Calculated properties

dissociation of adsorbed RuCl4 into adsorbed RuCl3 and Cl on Al-precovered Ru(0001) (13.8 Al atoms per nm²), lateral cell area: 1.02 nm²
functional: rev-vdW-DF2
remark: this method missed its lab check on clean surfaces' barriers; further bonds break past the saddle
forward barrier E$_a$,fwd, referenced to the adsorbed reactant: 0.36 eV
transition-state energy relative to the gas-phase reactant: -5.48 eV
transition-state energy relative to that on the clean surface, both referenced to the gas phase: 0.43 eV

reaction Al(CH3CH(CH2)CH3)2(hfac)* → Al(CH3CH(CH2)CH3)2* + hfac* on Al/Cu-terminated η2-CuAl(001) (axes b < c < a), hfac: hexafluoroacetylacetonate
functional: r2SCAN+rVV10//rev-vdW-DF2
remark: the same calculation in rev-vdW-DF2 missed its lab check; only an estimate, as no saddle converged
forward barrier E$_a$,fwd, referenced to the adsorbed reactant: 1.32 eV
transition-state energy relative to the gas-phase reactant: -1.96 eV